Calculated properties

| formula | case | theory | remark | quadrupole coupling C_Q of ¹⁷O [MHz] |
|---|---|---|---|---|
| amorphous InGaZnO4 of low density (5.24 g/cm³) | O atom (bonded to 2 In and 1 Ga; 3.57 Å from the defect) at interstitial H (charge +1; as a hydroxyl; nearest metals In at 2.6 Å, In at 2.7 Å, Ga at 3.0 Å, Ga at 3.1 Å and Zn at 3.1 Å) | HSE06 on r2SCAN geometries | such values missed their lab check; a learned potential made the glass | 5.53 |